DFT results

The (100) face of La3Bi7 (Cmmm) (9.7 Å film) was studied in PBEsol, where its E_vac − E_F equals 3.98 eV.